Calculated properties

Si$_2$N$_2$O (amorphous, surface groups per nm²: 1.7 NH$_2$, 3.4 OH, 3.4 NH), etch step (*NH)2(*O)Si(OH) + HF(g) → (*NH)2SiF(OH) + *OH (HF breaking the Si-O back bond), at the Si that starts bonded to O at 1.62, O at 1.66, N at 1.70 and N at 1.73 Å, whose 1.66 Å bond breaks, 1.18 nm² cell by r2SCAN+rVV10 (remark: one patch of a glass that a learned potential made; one site of one small amorphous model; the surface is metastable, as it has a lower form) -> ΔZPE‡ (relative to the adsorbed state) 0.02 eV, ZPE correction to E$_{TS}$ (referenced to the separated reactants) 0.07 eV, ZPE correction to E$_{ads}$ (before reaction) 0.05 eV